DFT results

Formula; Symmetry; Case; Functional; Result
IrAg2F6; P-31m; neutral F vacancy, 27 atoms/cell; DFT-r2SCAN; "mean outward shift of the defect site's first shell of neighbours -0.116 Å; largest shift of a host atom 0.265 Å"
Al3Ga3N4P2; P3m1; S at the N position (site 3 of 4), 1 in every 12 substituted; DFT-r2SCAN; "lattice constant a 3.397 Å; lattice constant c 16.93 Å; mean distance from the doped site to its 4 nearest neighbours 2.352 Å; change in volume per atom 4.014 %"